DFT results

Task: estimate the HISS result for a (100)-oriented AgV2O6 surface [P-1, no. 2] (10.4 Å film) (remark: doubtful).
Answer: conduction band minimum below the vacuum level 6.02 eV

Q: What does PBEsol give for a neutral Pd-on-V antisite in V3Pd4 [P6/mmm] (28-atom cell, Pd-rich)?
A: The ΔEf is -0.03 eV.

Q: What does HSE06 give for Al4GaIn3Sb7As [Pm, no. 6]?
A: The theoretical density is 4.937 g/cm^3, the average nearest-neighbor distance ⟨dNN⟩ is 2.644 Å, the cell length a is 7.657 Å, the unit-cell edge length b is 4.419 Å, the lattice parameter c is 14.63 Å and the β angle of the conventional unit cell is 100.0 degrees.

Q: What does r2SCAN give for Bi substituting for Hg (site 1 of 2) in CdHg3Te4 [Amm2] (1 in 12)?
A: The cell length a is 4.720 Å, the unit-cell edge length b is 9.325 Å, the lattice parameter c is 13.21 Å, the average of the 4 shortest interatomic distances from the doping site is 3.048 Å and the relative variation of the volume per atom is 2.459 %.

Task: estimate the r2SCAN result for Ca3PdIn3Ge2 [P-62m].
Answer: E_form -0.71 eV atom⁻¹

Q: What does LDA give for Ag5Au7 [C2/m, no. 12]?
A: The density of states N(E) averaged over approximately EF ± 0.4 eV is 0.262 states/eV per atom.

Q: What does PBEsol give for InZnGe [P-1, no. 2]?
A: The density of states N(E) averaged over approximately EF ± 0.4 eV is 0.376 states/eV per atom.

Task: estimate the HSE06 result for the (010) surface of MgCdHgS3 [Imm2] (10.3 Å film).
Answer: theoretical Eg 2.36 eV

Q: What does r2SCAN give for the (100) surface of YSc4AlN6 [C2/m] (14.2 Å film)?
A: The average nearest-neighbor distance ⟨dNN⟩ is 2.117 Å, the height difference between the highest and lowest nuclei in the film is 12.65 Å and the shortest interatomic contact is 1.909 Å.

Task: estimate the MS0 result for a Si atom occupying a Cd lattice site (Si(Cd)) in cadmium germanium diphosphide chalcopyrite (1 in 10) (remark: doubtful: it includes the strain energy of another functional's geometry).
Answer: energy of substitution 2.24 eV

Q: What does r2SCAN give for a Pt atom occupying a Sn lattice site (Pt(Sn)) in A15 niobium-three-tin (1 in 8)?
A: The energy of substitution is -0.72 eV.

Q: What does HISS give for a (101)-oriented Ga2Co3Fe surface [P4/mmm, no. 123] (10.8 Å film)?
A: The total magnetic moment per atom is 1.35 μ_B/atom.

Q: What does HISS give for a (101)-oriented Zn2Y2Ca surface [P4/mbm, no. 127] (11.8 Å film)?
A: The vacuum work function is 3.06 eV.

Q: What does r²SCAN+SOC give for a neutral Sr vacancy (next to 6 Au, 3 Ga and 3 Mg) in Sr3Mg2Au4Ga2 [P-3m1] (44-atom cell, from the pure elements) (remark: doubtful: it includes the strain energy of another functional's geometry)?
A: The ΔEf is 2.66 eV.

Q: What does HISS give for a (010)-oriented YAsS surface [Pnma, no. 62] (7.5 Å film)?
A: The conduction band minimum below the vacuum level is 4.20 eV.

Task: estimate the AM05 result for Ba4SnPbBi5 [Pm].
Answer: density of states N(E) averaged over approximately EF ± 0.4 eV 0.507 states/eV per atom

Q: What does r2SCAN give for Fe5Ge [P-3m1, no. 164] (remark: doubtful)?
A: The volume per atom is 12.0 Å³ per atom.

Task: estimate the rev-vdW-DF2 result for a freestanding sheet of NaH2I [P2_1/m, no. 11] (3 layers).
Answer: valence band maximum below the vacuum level 5.99 eV

Q: What does LDA give for a (100)-oriented AlZnNO surface [Pca2_1, no. 29] (5.5 Å film)?
A: The conduction band minimum below the vacuum level is 3.58 eV.

Task: estimate the MACE-MPA-0 (machine-learned potential) result for Au2Sr4O [I4/mmm, no. 139].
Answer: C44 15.74 GPa, highest zone-center phonon frequency of the computed cell 246.7 cm^-1, polycrystalline Poisson's ratio ν (Hill average) 0.292, vL (polycrystal) 3.060 km s⁻¹, transverse elastic wave velocity in the polycrystal 1.657 km s⁻¹ and ΘD (elastic) 178.1 K

Task: estimate the r2SCAN result for a (11-20)-oriented ReAcMgO6 surface [P312, no. 149] (10.5 Å film).
Answer: conduction band minimum below the vacuum level 5.30 eV

Task: estimate the PBEsol result for a (100) film of HfZrMo (about 8 Å thick).
Answer: density of states N(E) averaged over approximately EF ± 0.2 eV 1.360 states/eV per atom

Q: What does HSE06 give for a (010) film of PtNi2 (about 11 Å thick, with Fe for the outermost Ni)?
A: The total magnetic moment per atom is 1.13 μ_B/atom.

Q: What does HISS give for a (010)-oriented GaFe2Mn surface [Immm, no. 71] (8.0 Å film)?
A: The total magnetic moment per atom is 2.39 μ_B/atom.